formula, symmetry, case, theory, remark, result, expt.
CsRb5OTe2, Cm, -, r²SCAN, -, mean electronic relative permittivity 3.768; long-wavelength refractive index (mean over directions) 1.941, -
RbKSe5, Cm, -, GGA-PBEsol, doubtful, mean electronic relative permittivity 10.46; long-wavelength refractive index (mean over directions) 3.234, -
Ca3PF3, P21/m, -, GGA-PBEsol, doubtful, mean electronic relative permittivity 4.077; long-wavelength refractive index (mean over directions) 2.019, -
BaO3, Aea2, under an applied pressure of 5 GPa, HLE16, -, mean electronic relative permittivity 2.708; long-wavelength refractive index (mean over directions) 1.646, -
wurtzite GaP, -, -, r²SCAN, -, mean electronic relative permittivity 9.189; long-wavelength refractive index (mean over directions) 3.031, "GaP (F-43m): electronic permittivity 9.04 (300 K); GaP (zincblende, F-43m): refractive index 3.32 (at 299792 nm, at 1 THz)"
RaTe2, C2/c, -, r²SCAN, doubtful, mean electronic relative permittivity 9.705; long-wavelength refractive index (mean over directions) 3.115, -
Cs2Li4BrCl5, I-42m, -, GGA-PBEsol, -, mean electronic relative permittivity 2.783; long-wavelength refractive index (mean over directions) 1.668; birefringence (extraordinary less ordinary index) -0.004, -
Sc2Sn2O7, C2/m, -, GGA-PBEsol, -, mean electronic relative permittivity 4.027; long-wavelength refractive index (mean over directions) 2.007, -
Cs2TaOBr5, I4mm, -, r²SCAN, -, mean electronic relative permittivity 3.055; long-wavelength refractive index (mean over directions) 1.748; birefringence (extraordinary less ordinary index) -0.101, -
LiCa2AgI6, R3, -, AK13, -, mean electronic relative permittivity 3.482; long-wavelength refractive index (mean over directions) 1.866; birefringence (extraordinary less ordinary index) 0.003, -
ScAg3As2O8, C2/m, "+3% uniaxial strain along [010], other dimensions held", GGA-PBEsol, doubtful, mean electronic relative permittivity 4.737; long-wavelength refractive index (mean over directions) 2.176, -
InBiTa2O8, P-1, -, GGA-PBEsol, -, mean electronic relative permittivity 5.851; long-wavelength refractive index (mean over directions) 2.419, -
YScIn2N4, I-4m2, -, GGA-PBEsol, doubtful, mean electronic relative permittivity 9.717; long-wavelength refractive index (mean over directions) 3.117, -
ordered ZnS0.8Te0.2, I-4, -, r²SCAN, -, mean electronic relative permittivity 5.980; long-wavelength refractive index (mean over directions) 2.445; birefringence (extraordinary less ordinary index) -0.006, -
Na3TeF, Pm-3m, +1.2% uniaxial strain along [111], EV93, -, mean electronic relative permittivity 3.855; long-wavelength refractive index (mean over directions) 1.964; birefringence (extraordinary less ordinary index) 0.010, -
BaSrCdMoO6, F-43m, -, LDA+U, -, mean electronic relative permittivity 5.041; long-wavelength refractive index (mean over directions) 2.245; birefringence (extraordinary less ordinary index) 0.000, -
Ba2La4S7O, R3m, -, r²SCAN, -, mean electronic relative permittivity 4.549; long-wavelength refractive index (mean over directions) 2.133; birefringence (extraordinary less ordinary index) 0.023, -
Cs5CuAs2, R-3m, -, GGA-PBEsol, doubtful, mean electronic relative permittivity 7.881; long-wavelength refractive index (mean over directions) 2.807, -
Mg2ZnCdPt2O8, Imm2, -, GGA-PBEsol, doubtful, mean electronic relative permittivity 5.377; long-wavelength refractive index (mean over directions) 2.319, -
RbYSnBr6, P312, -, r²SCAN, -, mean electronic relative permittivity 3.201; long-wavelength refractive index (mean over directions) 1.789; birefringence (extraordinary less ordinary index) -0.182, -
Na4Ag2Br5Cl, Cmmm, -, r²SCAN+D3(BJ)-ATM, -, mean electronic relative permittivity 3.349; long-wavelength refractive index (mean over directions) 1.830, -
Zn2TiSnO6, R3, -, r²SCAN+D3(BJ), -, mean electronic relative permittivity 4.832; long-wavelength refractive index (mean over directions) 2.198; birefringence (extraordinary less ordinary index) -0.163, -
Rb2PbGeBr6, R-3, under an applied pressure of 3 GPa, GGA-PBEsol, doubtful, mean electronic relative permittivity 5.943; long-wavelength refractive index (mean over directions) 2.438, -
BaSrMgAs2, Cmc21, at 2 GPa, GGA-PBEsol, doubtful, mean electronic relative permittivity 9.463; long-wavelength refractive index (mean over directions) 3.076, -
TlO3Br, R3m, -, r²SCAN, -, mean electronic relative permittivity 3.643; long-wavelength refractive index (mean over directions) 1.909; birefringence (extraordinary less ordinary index) -0.170, -
NaInH4, Cmcm, -, r²SCAN+D3(BJ)-ATM, -, mean electronic relative permittivity 3.048; long-wavelength refractive index (mean over directions) 1.746, -
CaGeTe2, Pm, -, GGA-PBEsol, doubtful, mean electronic relative permittivity 17.19; long-wavelength refractive index (mean over directions) 4.146, -
Ag2AcLaSe4, P2/m, -, r²SCAN, -, mean electronic relative permittivity 7.644; long-wavelength refractive index (mean over directions) 2.765, -
GeAlSbSe, P3m1, -, EV93, doubtful, mean electronic relative permittivity 9.075; long-wavelength refractive index (mean over directions) 3.012, -
CaHgBr2, R-3m, fixed CaHgI2 cell, r²SCAN, -, mean electronic relative permittivity 2.794; long-wavelength refractive index (mean over directions) 1.672; birefringence (extraordinary less ordinary index) -0.083, -
BaSe3, Aea2, -, r²SCAN+D3(BJ), doubtful, mean electronic relative permittivity 5.785; long-wavelength refractive index (mean over directions) 2.405, -
In2AlGaS4, C2, -, r²SCAN, doubtful: this method may have relaxed the cell to another structure than the given one, mean electronic relative permittivity 6.019, -